{"compound": "CH2NH* dissociation into CH2* and NH* on the Al/Ru-terminated RuAl(110) surface", "method": "r2SCAN+rVV10//rev-vdW-DF2", "remark": "the same calculation in rev-vdW-DF2 missed its lab check; the slab's lower magnetic state isn't used", "activation energy from the adsorbed reactant [eV]": 1.15, "energy of the activated complex relative to the reactant in the gas phase [eV]": -1.03}
{"compound": "amorphous In-Ga-Zn oxide (In:Ga:Zn = 1:1:2)", "system": "O atom (of a hydroxyl; neighbours Zn at 1.90 Å (which has 4 O), Zn at 2.06 Å (4 O), In at 2.32 Å (6 O); H at 1.008 Å; 1.01 Å from the defect) at interstitial H (charge +1; as a hydroxyl; nearest metals Zn at 2.4 Å, Zn at 2.6 Å, Zn at 2.8 Å, Ga at 2.9 Å and In at 3.0 Å), 1 eV broadening, energy scale calibrated to ZnO's measured peak", "method": "r2SCAN with half a core hole", "remark": "such values missed their lab check; a learned potential made the glass; includes a lasting rearrangement of the glass", "X-ray absorption peak energy E_p (O K edge, 5th of 5 peaks) [eV]": 544.6}
{"compound": "Si-Si bond scission of the silicon model cluster SiH3-SiH3 by F⁻ in water", "system": "without additional explicit water molecules, etchant 1 mol L⁻¹, associative route", "method": "ωB97M-V/SMD//B3LYP-D4", "remark": "this method missed its lab check; with so few waters the separated reactants lie too high, so the etchant seems too reactive", "free energy of the pre-reaction complex with respect to the isolated reactants at 25 °C [kJ mol⁻¹]": 12.6, "G(TS1) − G(separated reactants) for Si–F formation at 25 °C [kJ mol⁻¹]": 18.6, "Gibbs free energy of the intermediate (adduct) relative to the separated reactants at 25 °C [kJ mol⁻¹]": -27.2, "relative Gibbs energy of the post-reaction complex (25 °C, separated reactants as zero) [kJ mol⁻¹]": 5.7}
{"compound": "a-InZnO (In:Zn = 1:2)", "system": "O atom (of a hydroxyl; neighbours In at 2.17 Å (which has 5 O), In at 2.33 Å (6 O), In at 2.34 Å (5 O); H at 0.970 Å; 0.97 Å from the defect) at interstitial H (charge +1; as a hydroxyl; nearest metals In at 2.5 Å, In at 2.5 Å, In at 2.6 Å, In at 2.7 Å and In at 3.5 Å)", "method": "HSE06 ΔSCF on r2SCAN geometries", "remark": "a learned potential made the glass; includes a lasting rearrangement of the glass; without the cell's charged background, about 0.2 eV higher per unit of positive charge", "ΔE_B(O 1s) with respect to the pristine-film O average [eV]": 1.85}
{"compound": "θ-Al2O3", "system": "pair made of a vacancy on the Al sublattice and Mg at the Al position, charge -1, spin 3/2, on the Al site with 4 O at a mean 1.77 Å and the Al site with 6 O at a mean 1.93 Å, about Cs symmetry, nucleus: Al with 6 O at 1.82 to 1.95 Å, 4.78 Å from the atom with the most spin, mean of 2 alike", "method": "HSE", "remark": "the ground state is unsure; the isotropic part lacks core polarization", "²⁷Al principal hyperfine constant A_ii (smallest in magnitude) [MHz]": -11.2, "aluminum-27 A-tensor principal value ranked second by magnitude [MHz]": -12.6, "²⁷Al principal hyperfine constant A_ii (largest in magnitude) [MHz]": -12.7}
{"compound": "4H-SiC", "system": "pair made of a vacancy on the C sublattice and vanadium at the Si position, 4H polytype, charge +2, spin 1/2, on the hexagonal site of C and the quasi-cubic site of Si, about Cs symmetry, nucleus: Si with 3 C at 1.84 to 1.86 Å, 2.94 Å from the atom with the most spin", "method": "PBEsol on HSE06 geometries", "Voronoi spin population of the atom [electrons]": 0.025}
{"compound": "hexagonal La2O3", "space_group": "P-3m1", "system": "Ge on La's site next to a vacancy of La, charge -2, atom: O with 3 La at 2.28 to 2.30 Å, 2.5 Å from the defect", "method": "r²SCAN", "ground-state Bader charge of O [e]": -1.33, "change in O Bader charge relative to the perfect crystal [e]": 0.04}
{"compound": "O vacancy decorated with 2 H near the interface of amorphous SiO2 on amorphous InGaZnO4 (model no. 2)", "system": "d_int = 1.2 Å (in a-InGaZnO4, from interface #1)", "method": "HSE", "remark": "one site in one model; the defect moves or rebonds away from this site; an unsure charge correction; a lower structure may be missing; the passivant doesn't stay bonded at the defect; includes a wider rearrangement of the stack; not checked against measurements", "total detachment energy of 2 H to free atoms at unchanged charge state +2 [eV]": 2.34}
{"compound": "intermediate in the aqueous cleavage of the Ge-O bond of Ge(OH)3-OSiH3 (a cluster model of SiGe's oxide) by H3PO4", "system": "no further explicit waters, etchant at 1 mol/L, associative path; at this point: adduct", "method": "B3LYP-D4/C-PCM", "internuclear distance of the scissile Ge–O bond to the leaving group [Å]": 2.150}
{"compound": "NbC", "space_group": "Fm-3m", "system": "Li migration by the vacancy mechanism, on Nb's site, paired with a vacancy of Nb", "method": "optB86b-vdW on r2SCAN geometries", "remark": "not checked against measurements; activation energies built on it missed their lab check", "migration barrier in all three dimensions [eV]": 4.43, "maximum saddle-point energy of the dopant-moving jumps, with the lowest dopant–vacancy pair as zero [eV]": 1.85}
{"compound": "the reaction AlH3(N(CH3)3)* → AlH2(N(CH3)3)* + H* on Mo(110) precovered with 2.3 (Cp) per nm²", "system": "1.75 nm² cell", "method": "harmonic transition-state theory on RPBE//rev-vdW-DF2", "remark": "it may split as it lands; may be too fast, as any rise to the separated fragments isn't counted", "200 °C forward rate constant, log10(k/s⁻¹)": 12.1, "300 °C forward rate constant, log10(k/s⁻¹)": 12.3, "400 °C forward rate constant, log10(k/s⁻¹)": 12.5}
{"compound": "amorphous indium gallium zinc oxide with an atomic ratio of In:Ga:Zn = 1:3:6", "system": "O atom (bonded to 3 Ga at 1.85 to 1.88 Å), quenched structure 8, no defects", "method": "LAK on r2SCAN geometries", "remark": "such values missed their lab check; a learned potential made the glass", "¹⁷O C_Q [MHz]": 5.43}
{"compound": "CHNC on Pt(111)", "method": "RPBE//rev-vdW-DF2", "remark": "the same calculation in rev-vdW-DF2 missed its lab check", "formation energy E_f with respect to gaseous CH4, NH3 and H2 [eV]": 4.58}
{"compound": "tetragonal SrTiO3", "system": "pair made of a H interstitial and Al at the Ti position, charge 0, atom: O with 1 H at 0.97 Å, 1 Al at 1.95 Å, 1 Ti at 2.23 Å and 4 Sr at 2.65 to 3.00 Å, 1.0 Å from the defect", "method": "PBEsol ΔSCF on r2SCAN geometries", "remark": "such values missed their lab check", "O 1s XPS chemical shift vs. the equivalent site in the defect-free crystal [eV]": 2.04, "O 1s BE shift referenced to the mean over O sites in the pristine host [eV]": 2.05}
{"compound": "clean m-HfO2(001)", "system": "O atom (bonded to C, and to Hf of the surface) of intact adsorbed CO, coverage 0.95 × 10¹⁴ cm⁻²", "method": "PBEsol ΔSCF on r2SCAN+rVV10 geometries", "remark": "its lab check passed, but had no case like this; the surface is metastable, as it has a lower form; a bond of the surface opens", "O 1s binding energy (referenced to the vacuum level of the adsorbate-free surface, calibrated to one measured line) [eV]": 538.06, "O 1s BE shift from the substrate signal [eV]": 1.87}
{"compound": "Co(0001)-supported Fe5 cluster", "system": "most stable 3D or vertical isomer", "method": "RPBE", "minimum Fe–Fe distance within the cluster [Å]": 2.39, "d_min(Co_surf) [Å]": 2.36, "Q_Bader of the cluster [e]": 0.68, "cluster net spin magnetic moment from Hirshfeld analysis [μ_B]": 15.5, "adhesion energy from a single-point free-cluster reference at the supported geometry (positive if bound) [eV]": 8.42}
{"compound": "clean TiN(100)", "system": "surface Ti atom (bonded to H and 5 N; 0.1 Å below the adsorbate-free surface's top heavy atom; one of 2 alike) beside intact adsorbed SiH3(NMe2), coverage 0.86 × 10¹⁴ cm⁻²", "method": "r2SCAN+rVV10", "d(Ti–H) [Å]": 1.99, "shortest Ti-N bond distance [Å]": 2.03, "max. Ti-N bond distance [Å]": 2.21}
{"compound": "rutile SnO2", "space_group": "P42/mnm", "system": "Co at the Sn position, charge -1, spin 2, about D2h symmetry, nucleus: Sn with 6 O at 2.03 to 2.09 Å, 3.68 Å from the atom with the most spin, mean of 4 alike", "method": "r2SCAN on HSE06 geometries", "remark": "the isotropic part lacks core polarization", "isotropic component of the tin-119 hyperfine tensor [MHz]": -3.64, "anisotropic part (A∥ − a)/2 of the ¹¹⁹Sn hyperfine interaction [MHz]": -1.00}
{"compound": "Ni2Si", "space_group": "Pnma", "system": "free-standing 0.76 nm diameter [001] nanowire, 30 atoms per repeat, as Ni20Si10", "method": "PBEsol on rescaled r2SCAN geometries", "Fermi-level DOS per atom [states/(eV atom)]": 0.802}
{"compound": "cubic W", "space_group": "Im-3m", "system": "random substitution of tungsten by niobium, mean over directions with stationary atoms, 6.0 defects for every 100 sites of the host lattice", "method": "r2SCAN + Kubo-Greenwood on PBEsol geometries", "remark": "the extrapolation to zero broadening is over 20% unsure; spin-orbit coupling, which is left out, would probably raise it", "electrical resistivity in the T → 0 limit [uOhm cm]": 1.5, "specific residual resistivity of the defects ρ_0/c [μΩ cm per % of sites]": 0.25}
{"compound": "amorphous indium gallium zinc oxide with an atomic ratio of In:Ga:Zn = 10:1:1", "system": "Ga atom (bonded to 4 O; 2.87 Å from the defect) at an O vacancy with one H 2.3 Å away (charge -1; as H on metal; the missing O was bonded to 3 In; the metals nearest to the vacant site are In at 1.5 Å, In at 1.9 Å, In at 2.3 Å, In at 3.1 Å and In at 3.5 Å)", "method": "r²SCAN", "remark": "such values missed their lab check; a learned potential made the glass; it may ionize in a larger cell; metals trap two of the electrons, and in HSE06 such forms are almost never as stable as charge +1", "⁷¹Ga NMR quadrupolar coupling parameter C_Q [MHz]": -10.0, "electric field gradient asymmetry parameter": 0.89}
{"compound": "amorphous In-Zn oxide (In:Zn = 1:5)", "system": "In atom (bonded to 5 O at 2.09 to 2.41 Å), defect-free, quenched sample 6", "method": "r2SCAN with semicore states", "remark": "such values missed their lab check, which had only other elements; a learned potential made the glass", "¹¹⁵In NQCC (C_Q) [MHz]": 208}
{"compound": "O-vacancy defect near the interface of an amorphous Y2O3 film on amorphous SiO2", "system": "a-SiO2 side, 0.2 Å from interface 1, local coordination 2 Si + 1 Y", "method": "HSE", "remark": "one site in one model; not converged with the cell's size; this method missed its lab check", "defect effective U parameter centered on charge state +1 [eV]": -1.52}
{"compound": "amorphous indium gallium zinc oxide with an atomic ratio of In:Ga:Zn = 2:1:3", "system": "Ga atom (bonded to 4 O at 1.81 to 1.84 Å), quenched structure 3, no defects", "method": "r2SCAN with semicore states", "remark": "such values missed their lab check; a learned potential made the glass", "⁷¹Ga NMR quadrupolar coupling parameter C_Q [MHz]": 10.6}
{"compound": "dissociation step Mo(NH2)(PF3)3(ad) → Mo(PF3)3(ad) + NH2(ad) on β-Mo2N(001) with mixed Mo/N termination", "method": "rev-vdW-DF2", "d(Mo–N) at the transition state for the bond being cleaved [Å]": 3.27, "ν_imag of the transition state (magnitude, slab frozen) [cm⁻¹]": 195, "net charge on the adsorbate at the saddle point (Bader partitioning) [e]": -1.16, "ZPE correction to the forward barrier [eV]": -0.04}
{"compound": "zinc-blende GaAs", "space_group": "F-43m", "system": "pair made of Te at the As position and Be at the Ga position, charge 0, atom: Be with 3 As at 2.26 Å and 1 Te at 2.51 Å, part of the defect", "method": "r2SCAN ΔSCF", "remark": "such values missed their lab check, which had only other elements; one k-point can split like atoms by about 0.3 eV; functionals differ on Be's initial-state shifts", "initial-state component of the Be 1s XPS chemical shift, referenced to beryllium substituting for gallium in the -1 charge state [eV]": 0.40, "core-hole screening contribution to the Be 1s binding-energy shift with respect to substitutional Be_Ga with charge -1 [eV]": 0.05}
{"compound": "single Ar atom inserted into amorphous W2N", "system": "in one cell, at the most stable site, with nearby atoms N 2.49, W 2.51, N 2.59, N 2.75, N 2.85, N 2.87, W 2.94, W 3.10, W 3.12, W 3.14 Å away, without zero-point energy", "method": "r²SCAN", "remark": "not checked against measurements; a cell of the glass isn't fully settled; a most stable site has a host atom moved to another place, and a lower one may have been missed; a learned potential made the glass", "solution energy at the most stable site per atom, from Ar gas [eV]": 3.94}
{"compound": "a-GaZnO (Ga:Zn = 2:1)", "system": "Zn atom (bonded to 4 O; 3.29 Å from the defect) at interstitial H (charge -1; as H on metal; nearest metals Ga at 1.5 Å, Ga at 2.6 Å, Ga at 2.8 Å, Ga at 3.1 Å and Zn at 3.1 Å)", "method": "HSE06 on r2SCAN geometries", "remark": "such values missed their lab check; a learned potential made the glass; usually not the lowest form at this charge; includes a lasting rearrangement of the glass; the sign means little, as η is near 1", "⁶⁷Zn quadrupolar coupling constant C_Q [MHz]": 21.8}
{"compound": "a single Co adatom on Cu(100) with a quarter monolayer of Cl", "method": "transition-state theory on r2SCAN+rVV10", "remark": "not checked against measurements; the added element's arrangement is assumed; the prefactor is assumed, and may be tenfold off", "per-path rate constant for hopping in the lowest-barrier direction at 25 °C [s⁻¹]": 1.6e+07, "per-path rate constant for hopping in the lowest-barrier direction at 100 °C [s⁻¹]": 2.6e+08, "per-path rate constant for hopping in the lowest-barrier direction at 250 °C [s⁻¹]": 7.1e+09, "per-path rate constant for hopping in the lowest-barrier direction at 400 °C [s⁻¹]": 4.7e+10}
{"compound": "N dangling bond backed by two Si in which S replaces the N, near the interface of Si3N4 on Si(001)", "system": "d_int = 0.4 Å (in a-Si3N4, from interface #1)", "method": "HISS", "remark": "one site in one model; one charge is only metastable; its depth differs with its charge; the same calculation in HSE06 missed its lab check", "+2/+1 CTL with respect to the VBM of Si [eV]": -0.15, "+1/0 CTL with respect to the VBM of Si [eV]": -1.62}
{"compound": "bare rutile TiO2(110)", "system": "ordered monolayer of the sulfonic acid C8H18O3S (R-SO3H → RSO3* + H*, R = octyl, H* on a surface anion)", "method": "r2SCAN+rVV10 on rev-vdW-DF2 geometries", "remark": "not checked against measurements; sensitive to the slab's thickness; a small difference, which magnifies errors; at one density or more, not every molecule is bonded to the surface; at one density or more, protons moved, so the layer isn't quite the equation's product", "reaction energy per additional molecule as coverage goes from 3.49 to 5.23 nm⁻² (negative if favourable) [eV]": -1.4}
{"compound": "P_Si close to the Si4O5N2–Si(001) interface", "system": "at a depth of 7.7 Å in the Si from interface 1", "method": "HISS", "remark": "one site in one model; shallow levels aren't counted", "Fermi-level-independent charge state within the band gap of Si [e]": 1}